monoclinic Cu10RhPt (C2/m) by HISS → density of states within about 0.4 eV of the Fermi level 0.243 states/eV per atom
tetragonal Ag2RhIrCa4N2 (I4/mmm) by SOGGA11 → density of states within about 0.4 eV of the Fermi level 0.396 states/eV per atom, highest zone-centre vibration of the computed cell 868.1 cm⁻¹
orthorhombic CaBaSi4 (C2221) by PBEsol → density of states within about 0.4 eV of the Fermi level 0.232 states/eV per atom, shear modulus (Hill average) 30.78 GPa, Young's modulus (Hill average) 79.26 GPa, highest zone-centre vibration of the computed cell 436.9 cm⁻¹, energy of mixing from BaSi2 and CaSi2 in the P4332 structure 6.313 meV/atom, Poisson's ratio (Hill average) 0.287
monoclinic La3Y2LuSb3Bi3 (Cm) by r2SCAN+rVV10 → density of states within about 0.4 eV of the Fermi level 0.130 states/eV per atom